[ωB97M-V//r2SCAN+rVV10] Si0.5Ge0.5(001)-(2×1):H, with the reaction site excluded from the H coverage, reaction SiHCl3(g) → SiHCl2* + Cl* (dissociative adsorption) at the two atoms of one dimer (bare Si and bare Si), 2.46 nm² surface cell (remark: r2SCAN+rVV10 missed its lab check on barriers; one random arrangement of the alloy): activation barrier (from the adsorbed state) = 0.26 eV, transition-state energy (relative to the separated reactants) = -0.26 eV, reverse barrier = 2.35 eV, overall barrier (largest rise from any state to a later one) = 0.26 eV
[HSE06-D3(BJ)//r2SCAN+rVV10 with a ωB97M-V cluster correction] chlorine-passivated (2×1) reconstruction of the silicon (001) surface, outside the reaction site, reaction SiH4(g) → SiH3* + H* (dissociative adsorption) at the two atoms of one dimer (bare Si and bare Si), 2.36 nm² surface cell (remark: r2SCAN+rVV10 missed its lab check on barriers): activation barrier (from the adsorbed state) = 0.38 eV, transition-state energy (relative to the separated reactants) = -0.25 eV, reverse barrier = 2.18 eV
[rev-vdW-DF2//r2SCAN+rVV10] clean Ge(001)-2×1, reaction AsH3(g) → AsH2* + H* (dissociative adsorption) at neighbouring atoms of two dimers in one row (bare Ge and bare Ge), 2.56 nm² cell (remark: r2SCAN+rVV10 missed its lab check on barriers): activation barrier (from the adsorbed state) = 0.45 eV, transition-state energy (relative to the separated reactants) = -0.17 eV, reverse barrier = 1.03 eV
[rev-vdW-DF2//r2SCAN+rVV10] clean Cu(111), reaction FC6H4NH2 → C6H5FN* + H* (by C-H scission), 0.88 nm² supercell (remark: r2SCAN+rVV10 missed its lab check on barriers): activation barrier (from the adsorbed state) = 1.48 eV, transition-state energy (relative to the separated reactants) = 0.60 eV
[HSE06-D3(BJ)//r2SCAN+rVV10] non-crystalline Al2O3 with an areal fluorine density of 7.2 atoms nm⁻², reaction F* + SiMe3(NMe2) → NMe2* + SiMe3F (SiMe3(NMe2) = (dimethylamino)trimethylsilane), 1.11 nm² supercell (remark: r2SCAN+rVV10 missed its lab check on barriers; one patch of a glass that a learned potential made; other bonds change too; the slab has a lower form): activation barrier (from the adsorbed state) = 1.88 eV, transition-state energy (relative to the separated reactants) = -0.03 eV
[RPBE//r2SCAN+rVV10] amorphous AlOF, ligand transfer F* + TiCl4 → Cl* + TiFCl3, which hands Cl to a top Al atom (originally bonded to 4 F and 2 O), 1.39 nm² cell (remark: r2SCAN+rVV10 missed its lab check on barriers; a higher saddle may lie on the way; a lower path may exist; one site of one small amorphous model; the barrier may be largely the molecule's release from another site; the starting site has a lower form): activation barrier (from the adsorbed state) = 2.02 eV, transition-state energy (relative to the separated reactants) = 1.93 eV, reverse barrier (from the adsorbed products) = 0.86 eV
[r2SCAN+rVV10] uncovered Cu2O(111) surface, reaction HfCl4 → HfCl3* + Cl* (dissociative adsorption), 1.24 nm² surface cell (remark: this method missed its lab check on barriers; the reference surface relaxed to a lower form): activation barrier (from the adsorbed state) = 0.30 eV, transition-state energy (relative to the separated reactants) = -3.03 eV, reverse barrier = 0.28 eV, overall barrier (largest rise from any state to a later one) = 0.30 eV
[rev-vdW-DF2//r2SCAN+rVV10] AlN(0001) surface with three quarters of its outermost Al atoms capped by OH and the remainder by H2O, etch step *Al + *OH + HF(g) + NH3(g) → *Al-F + H2O(g) + NH3(g) (HF turning OH into H2O, with NH3 as the proton's relay), 1.00 nm² surface cell (remark: not checked against measurements; a barrierless path may exist; a higher saddle may lie on the way; other bonds change too; the polar slab has an unscreened field; the saddle covers only a later part of the step; the surface is metastable, as it has a lower form): activation barrier (from the start of the path) = 0.78 eV, transition-state energy (relative to the separated reactants) = -0.88 eV
[r2SCAN+rVV10] (0001) face of beta-Si3N4 carrying 6.0 silicon-hydrogen bonds and 6.0 NH groups per square nanometre, reaction Si-H* + HfCl4 → Si-HfCl3* + HCl, 1.50 nm² supercell (remark: this method missed its lab check on barriers): activation barrier (from the adsorbed state) = 2.32 eV, transition-state energy (relative to the separated reactants) = 1.66 eV
[rev-vdW-DF2//r2SCAN+rVV10] α-cristobalite SiO2(101) with 4.9 single Si-OH groups per nm², reaction O-Hf(NEt2)3* + H2O → O-Hf(NEt2)2(OH)* + HNEt2 (co-reactant's ligand exchange; following O-H* + Hf(NEt2)4 → O-Hf(NEt2)3* + HNEt2; the grafted Hf is bonded to one O and one OH of the surface), 1.63 nm² surface cell (remark: r2SCAN+rVV10 missed its lab check on barriers; a barrierless path may exist; a lower path may exist): activation barrier (from the adsorbed state) = 0.60 eV, transition-state energy (relative to the separated reactants) = -0.19 eV, reverse barrier (from the adsorbed products) = 0.57 eV, overall barrier (largest rise from any state to a later one, desorption included) = 0.65 eV
[rev-vdW-DF2//r2SCAN+rVV10] Re(0001) with 3.8 F per nm² on its terrace, etch step *ReF2 + *F → ReF3(g) (the Re is an adatom, and takes F from the terrace), 1.05 nm² cell (remark: not checked against measurements): activation barrier = 0.56 eV
[RPBE//r2SCAN+rVV10] Mo(110) with 0.9 F per nm² on its terrace, etch step *MoF3 + *F → MoF4(g) (the Mo is an adatom, and takes F from the terrace), 1.12 nm² cell (remark: not checked against measurements; a structure isn't fully relaxed; the path was followed in a higher electronic state): activation barrier = 0.32 eV, reverse barrier (from the adsorbed products) = 0.26 eV
[rev-vdW-DF2//r2SCAN+rVV10] hydroxylated monoclinic ZrO2(-111), with 4.5 bridging OH per nm², reaction O-H* + O-HfCl3* → (O)2HfCl2* + HCl (later ligand exchange; following O-H* + HfCl4 → O-HfCl3* + HCl; the grafted Hf is bonded to two O and one OH of the surface), 1.33 nm² cell (remark: r2SCAN+rVV10 missed its lab check on barriers; the saddle may be that of another motion): activation barrier = 1.52 eV, reverse barrier (from the adsorbed products) = 0.10 eV, overall barrier (largest rise from any state to a later one, desorption included) = 2.00 eV
[ωB97M-V//r2SCAN+rVV10] amorphous Ta2O5 with an areal OH density of 4.7 groups/nm², reaction O-H* + TiCl4 → O-TiCl3* + HCl (first ligand exchange), 1.27 nm² surface cell (remark: r2SCAN+rVV10 missed its lab check on barriers; a lower path may exist; one patch of a glass that a learned potential made): activation barrier (from the adsorbed state) = 0.67 eV, transition-state energy (relative to the separated reactants) = -0.52 eV, reverse barrier (from the adsorbed products) = 0.62 eV, overall barrier (largest rise from any state to a later one, desorption included) = 0.67 eV
[rev-vdW-DF2//r2SCAN+rVV10] bare Ru(0001), reaction aniline → C6H6N* + H* (by C-H scission), 1.01 nm² cell (remark: r2SCAN+rVV10 missed its lab check on barriers): activation barrier (from the adsorbed state) = 0.90 eV, transition-state energy (relative to the separated reactants) = -2.13 eV
[ωB97M-V//r2SCAN+rVV10] otherwise H-covered 4H-SiC(000-1) with bilayer steps, reaction SiCl3CH3(g) → SiCl2CH3* + Cl* (dissociative adsorption; SiCl2CH3 goes to the C atom and Cl to the Si atom) at an atom of a step's edge and a top atom bonded to it (bare Si and bare C), 2.62 nm² cell (remark: r2SCAN+rVV10 missed its lab check on barriers): activation barrier (from the adsorbed state) = 0.15 eV, transition-state energy (relative to the separated reactants) = -0.50 eV, reverse barrier = 2.99 eV, overall barrier (largest rise from any state to a later one) = 0.15 eV
[RPBE//r2SCAN+rVV10] clean W(110), reaction CF3C2H4SH → C3H4F3S* + H* (by C-H scission), 1.13 nm² supercell (remark: r2SCAN+rVV10 missed its lab check on barriers): activation barrier (from the adsorbed state) = 1.06 eV, transition-state energy (relative to the separated reactants) = 0.30 eV
[RPBE//r2SCAN+rVV10] disordered RuO2/Ru(0001) with 3.8 OH nm⁻², a stand-in for ruthenium's native oxide, reaction Ru(tmm)(CO)3 → Ru(tmm)(CO)2* + CO* (and then CO leaves to the gas; Ru(tmm)(CO)3 = tricarbonyl(trimethylenemethane)ruthenium), 1.57 nm² supercell (remark: r2SCAN+rVV10 missed its lab check on barriers; includes a change of the surface's moments; its electronic state is in doubt; one patch of a glass that a learned potential made; the adsorbed molecule has a nearly broken bond): activation barrier (from the adsorbed state) = 0.65 eV
[rev-vdW-DF2//r2SCAN+rVV10] uncovered TiN(100) surface, reaction Hf(NEtMe)4 → Hf(NEtMe)3* + NEtMe* (dissociative adsorption), 1.16 nm² surface cell (remark: r2SCAN+rVV10 missed its lab check on barriers; crowded by its periodic images; its electronic state is in doubt): activation barrier (from the adsorbed state) = 0.98 eV, overall barrier (largest rise from any state to a later one) = 0.98 eV
[optB88-vdW//r2SCAN+rVV10] a-Si2N2O with NH2, OH and NH surface densities of 1.7, 3.4 and 3.4 nm⁻², reaction O-H* + HfCp(NMe2)3 → O-Hf(NMe2)3* + CpH (HfCp(NMe2)3 = (cyclopentadienyl)tris(dimethylamido)hafnium), 1.18 nm² supercell (remark: r2SCAN+rVV10 missed its lab check on barriers; its edge-sharing tetrahedra may be unusually reactive; one patch of a glass that a learned potential made; the slab has a lower form): activation barrier (from the adsorbed state) = 0.86 eV, transition-state energy (relative to the separated reactants) = -0.29 eV
[ωB97M-V//r2SCAN+rVV10] a-HfO2 slab with 6.7 surface OH per nm², reaction Ru(EtCp)2 → Ru(EtCp)* + EtCp* (Ru(EtCp)2 = bis(ethylcyclopentadienyl)ruthenium), 1.19 nm² supercell (remark: r2SCAN+rVV10 missed its lab check on barriers; crowded by its periodic images; one patch of a glass that a learned potential made; the saddle may be that of another motion): activation barrier (from the adsorbed state) = 3.22 eV
[HSE06-D3(BJ)//r2SCAN+rVV10] otherwise H-covered GaN(0001), with one Si atom in the nearest like top site that isn't bonded to the site, reaction NH3(g) + CH3* → NH2* + CH4(g) (exchange with a surface group; the molecule's H atom bonds to the surface group's C atom, and the rest of the molecule stays on the surface) at a surface Ga atom, H on three top atoms in four, a neighbouring Ga bears H, 1.05 nm² cell (remark: not checked against measurements): activation barrier (from the adsorbed state) = 1.54 eV, transition-state energy (relative to the separated reactants) = -0.42 eV, reverse barrier (from the adsorbed products) = 0.22 eV
[HSE06-D3(BJ)//r2SCAN+rVV10] clean (010) facet of α-MoO3, ligand transfer O* + COCl2 → O-COCl* + Cl*, which hands Cl to a top Mo atom (originally bonded to 6 O), 1.29 nm² surface cell (remark: not checked against measurements; the slab may be too thin): activation barrier (from the adsorbed state) = 2.00 eV, transition-state energy (relative to the separated reactants) = 1.69 eV, reverse barrier = 1.17 eV, overall barrier (largest rise from any state to a later one) = 2.00 eV